According to r2SCAN+U, CoTi3V2(PO4)6 [P1, triclinic] has an elastic constant (C11) of 211 GPa, an elastic constant (C12) of 87.0 GPa, an elastic constant (C13) of 92.2 GPa, an elastic constant (C22) of 230 GPa, an elastic constant (C23) of 99.8 GPa and an elastic constant (C33) of 230 GPa. According to r²SCAN, BaZnGaGe2 [I-4m2, tetragonal] has an elastic constant (C11) of 85.0 GPa, an elastic constant (C12) of 47.7 GPa, an elastic constant (C13) of 36.9 GPa, an elastic constant (C33) of 84.9 GPa, an elastic constant (C44) of 42.7 GPa and an elastic constant (C66) of 35.1 GPa.